PET-OMAD-S (machine-learned potential) predicts that an Al dopant on a Pb site (next to 6 Te) in Pb₇S₂Te₅ [P1̄] (substitution level 1/14) has an energy of substitution of 0.3 eV. r2SCAN+SOC predicts that a Ba dopant on a Cs site in CsAgCl₃ [I4/mmm] (substitution level 1/6) (remark: doubtful: it includes the strain energy of another functional's geometry) has an energy of substitution of -3.3 eV. r2SCAN+D3(BJ) predicts that the (10-10) surface of Ca3RhIn3Ge2 [P-62m] (6.3 Å film) has a density of states within about 0.2 eV of the Fermi energy of 0.749 states/eV per atom. optPBE-vdW predicts that the YbZnSn(101̄0) surface [P6₃mc] (thickness t = 11.9 Å) (remark: doubtful) has a density of states within about 0.2 eV of the Fermi energy of 0.465 states/eV per atom. hybrid DFT (HSE06) gives Nb substituting for Hg in stannite Cu2HgGeS4 [I-42m] (1 in 5) a calculated widest DOS gap near the Fermi level EF of 0.542 eV, a calculated HOMO-LUMO energy gap ΔEHL of 0.542 eV, a total spin moment ms of the cell of 1 μ_B and a largest local spin magnetic moment μ_spin of 0.813 μ_B. Experiment gives undoped Cu2HgGeS4 (high-temperature orthorhombic, Pmn21) a band gap of 1.6 eV. DFT (PBEsol) gives the (001) surface of Au2Cu [I4/mmm] (5.5 Å film) a surface energy σ of 1.0 J m-2. DFT (r2SCAN) gives La₆Sc₃PdIr₁₁Sb₉ [C222] a density of states within about 0.4 eV of the Fermi energy of 0.598 states/eV per atom. MS-PBEl gives PdNi₇ [R3̄m] (remark: doubtful: it includes the strain energy of another functional's geometry) an enthalpy of formation of 0.0 eV atom⁻¹. DFT (PBEsol) predicts that the (11-20) surface of Ag2Cu7 [R-3] (6.8 Å film) has a density of states within about 0.2 eV of the Fermi energy of 0.361 states/eV per atom. DFT (PBEsol) gives a (10-10) film of CrGe (about 12 Å thick, with Ga for the outermost Ge) a calculated Eg of 0.0 eV. DFT (r2SCAN) predicts that a neutral Ag antisite on the Pt site (site 4 of 4) in Pt₉AgCu₂ [P4/mmm] (simulation box of 48 atoms) has a density of states within about 0.4 eV of the Fermi energy of 0.786 states/eV per atom. optB88-vdW predicts that the VMoC(112̄0) surface [P3m1] (thickness t = 5.9 Å) has a vacuum work function of 3.9 eV. TM gives LaScNiS3 [P21/m] (remark: doubtful: it includes the strain energy of another functional's geometry) an enthalpy of formation of -1.8 eV atom⁻¹. DFT-LDA gives a neutral Cu-site vacancy in VCuGa₂ [P4/mmm] (simulation box of 32 atoms) a density of states within about 0.4 eV of the Fermi energy of 0.455 states/eV per atom. DFT (r2SCAN) gives the ScHfCuGa(110) surface [F4̄3m] (thickness t = 9.2 Å) a surface energy σ of 1.5 J m-2. rVV10 gives a neutral Bi antisite on the Te site in Sr₃Bi₂S₄Te₂ [R3̄m] (33-atom supercell, referenced to the pure elements) a formation energy E_f of 1.2 eV. DFT (PBEsol) gives a sheet of WMoTeS2Se (remark: doubtful) a conduction band minimum below the vacuum level of 4.6 eV. DFT (PBEsol) gives Hf5AlPb2 [I4/mcm] a minimum optical phonon frequency ω_min at the Γ point (imaginary modes negative) of 46.00 1/cm. BEEF-vdW predicts that CrIn₂S₄ [Imma] has a total magnetic moment per atom of 0.5 μB per atom. MACE-MPA-0 (machine-learned potential) gives neutral interstitial Si in Ti₁₀Si₇ [P3̄1m] (Si-rich limit, 34-atom supercell) a formation energy E_f of -0.3 eV. HISS gives the CaMg₂S₃(010) surface [Immm] (thickness t = 5.4 Å) (remark: doubtful: it includes the strain energy of another functional's geometry) a surface energy σ of 0.4 J m-2. DFT (r2SCAN) predicts that the NaCl-type PuTe(110) surface (thickness t = 8.7 Å) has a density of states within about 0.2 eV of the Fermi energy of 1.272 states/eV per atom, an electron spin polarization in an energy window around EF of 84.39 % and a largest local spin magnetic moment μ_spin of 5.691 μ_B. DFT (r2SCAN) gives a neutral Y-on-Bi antisite (site 2 of 4) in Y4Rh3Bi8 [P-4m2] (30-atom cell, from the pure elements) (remark: doubtful) a formation energy E_f of -0.3 eV. SevenNet-l3i5 (machine-learned potential) predicts that Cs₃Al₂GaBi₃H₃ [R3] has a transverse elastic wave velocity in the polycrystal of 1.178 km/s and an elastic Debye temperature θD of 122.9 K.